Computed values

With r²SCAN, we obtain for an O atom (bonded to 1 In, 1 Ga and 1 Zn; 3.29 Å from the defect) at an O vacancy holding two H (charge 0; as two H on metals; the missing O was bonded to 2 In and 1 Ga; nearest metals Ga at 1.8 Å, In at 2.3 Å, In at 2.4 Å, Ga at 3.2 Å and Ga at 3.4 Å) in low-density non-crystalline InGaZnO<sub>4</sub> (mass density 5.24 g/cm³) (remark: such values missed their lab check; a learned potential made the glass) an oxygen-17 quadrupolar coupling C_Q of 4.47 MHz and a η (EFG) of 0.18.